First-principles data

We ran r²SCAN on the (131) surface of MnGaB [Cmcm] and found that its E_vac − EF is 4.62 eV. When La₂Os(001) surface [Pnma, #62] is calculated with r²SCAN, the E_vac − EF is 2.41 eV. We ran r²SCAN on Ti₈AlC₄(100) surface [I4/m, #87] and found that its E_vac − EF is 3.76 eV. We ran r²SCAN on Zr₃ZnN(010) surface [Cmcm, #63] and found that its E_vac − EF is 3.91 eV.